crystal & system & functional & remark & q$_{IAO}$(Zn) in the ground state [e] \\
\hline
amorphous Al$_{2}$O$_{3}$ on an amorphous InGaZn$_{4}$O$_{7}$ substrate & added Zn atom (bonded to 4 O at 1.92 to 2.00 Å; 5.2 Å into the amorphous Al2O3 from the interface) at Zn on Al's site (charge -1; 5.2 Å into the amorphous Al2O3 from the interface) in a stack & hybrid DFT (HSE06) & one small model of the interface & 1.56 \\
simulation model 2 of a non-crystalline SiO$_{2}$ layer over non-crystalline InGaZnO$_{4}$ & Zn atom (bonded to 4 O at 1.84 to 2.13 Å; 5.4 Å from the defect's centre; 1.7 Å into the amorphous InGaZnO4 from the interface) at an O vacancy with added H (charge +3; 0.3 Å into the amorphous InGaZnO4 from the interface) in a stack & hybrid DFT (HSE06) & one small model of the interface; includes a wider rearrangement of the stack; atoms move off their sites; the passivant doesn't stay bonded at the defect & 1.53 \\